Task: estimate the vdW-DF-cx result for ordered FeS₀.₅Te₀.₁₂₅Se₀.₃₇₅ in I4mm, #107 (uniaxially strained by +3.6% along [100]).
Answer: electronic density of states near the Fermi level (within about 0.4 eV) 0.743 states/eV per atom

Task: estimate the DD-r2SCANH+SOC result for SiHCl₃ in P6₃, #173 (at 2 GPa).
Answer: computed direct band gap 9.602 eV